## rhombohedral ordered Mg0.5Cd0.5Se0.25Te0.75 (R3m), vanadium on the cadmium site (next to 4 Te), 1 out of 8
r2SCAN+rVV10 results
remark: doubtful: it includes the strain energy of another functional's geometry
substitution energy: 1.0 eV

## trigonal VWTaC3 (P3m1), (11-20) facet, thickness t = 6.1 Å
rev-vdW-DF2 results
work function: 4.7 eV

## SrNiCu2Ga4 (R-3m), (10-10) surface, 3.6 Å film
DFT-PBEsol results
density of states within about 0.2 eV of the Fermi level: 0.564 states/eV per atom

## orthorhombic Y4AlS3 (Cmmm), gallium on the aluminum site (Ga_Al), 1 out of 4
DFT (r2SCAN) results
lattice constant a: 8.148 Å
lattice constant b: 11.38 Å
lattice constant c: 3.906 Å
mean distance from the doped site to its 6 nearest neighbours: 2.826 Å
change in volume per atom: -0.306 %

## monoclinic MgPbSe2 (C2/m), (100) facet, thickness t = 16.2 Å
HSE12 results
electron affinity: 3.1 eV

## orthorhombic GaB4As5 (Imm2)
PET-OMat-S (machine-learned potential) results
elastic Debye temperature: 540.6 K

## hexagonal Mg3RhPd2Ga3 (P-62m), neutral rhodium on the gallium site (Rh_Ga), 27 atoms/cell
MS0 results
density of states within about 0.4 eV of the Fermi level: 0.428 states/eV per atom

## Ca3PdNi (P21/m), (010) surface, 4.2 Å film
DFT-PBEsol results
surface energy: 0.7 J/m²

## tetragonal Ti2MoSb (P4/mmm), (110) facet, thickness t = 12.0 Å
HISS results
work function: 4.4 eV

## K2IrO4 (C2/m), neutral O vacancy (next to 1 Ir), 28-atom cell
DFT (r2SCAN) results
remark: doubtful
density of states within about 0.4 eV of the Fermi level: 0.309 states/eV per atom
spin polarisation near the Fermi level: 91.71 %
net spin moment of the cell: 6 μB

## orthorhombic LaAuZn2 (Cmcm), (001) facet, thickness t = 6.8 Å
DFT (r2SCAN) results
mean distance to the nearest neighbour: 2.692 Å
distance between the film's outermost nuclei: 5.488 Å
shortest distance between two atoms: 2.503 Å

## cubic Ti4Cu3O12 (Im-3), neutral native oxygen interstitial (O_i), 38 atoms/cell
DFT (r2SCAN) results
largest shift of a host atom: 0.934 Å

## monoclinic MoVSeTe3 (C2/m), nanosheet, layer number N = 1
rVV10 results
remark: doubtful
work function: 5.3 eV

## Y2Rh2Zn (Immm)
optB86b-vdW results
density of states within about 0.2 eV of the Fermi level: 0.527 states/eV per atom

## Sr2Pd2Bi3, (100) surface slab, ≈11-Å-thick layer with the outermost Bi substituted by As, indices in the ordered crystal's lattice basis
DFT-PBEsol results
theoretical band gap: 0.0 eV

## SrPdP (P63/mmc), (11-20) surface, 10.2 Å film
TM results
work function: 3.6 eV